DFT results

crystal & space group & system & functional & formation energy of a vacancy of the most electronegative species [eV] & change in net spin moment caused by a single vacancy [μ_B] \\
\hline
CaUO₄ & R3̄m, #166 & neutral vacancy on the O sublattice & DFT (r2SCAN) & 2.76 & 2 \\
BaZnO₂ & P3₁21, #152 & neutral vacancy on the O sublattice & DFT (r2SCAN) & 4.67 & 0.00 \\